Simulation summary

Task: estimate the r²SCAN+rVV10 result for the reaction EtOH → C2H5O* + H* (by C-H scission; EtOH = ethanol) on bare Cu(111) (0.88 nm² cell).
Answer: atoms-in-molecules (AIM) charge of the reacting Cu atom at the transition state 0.13 e, atoms-in-molecules (AIM) charge of the reacting C atom at the transition state 0.55 e and atoms-in-molecules (AIM) charge of the reacting H atom at the transition state -0.23 e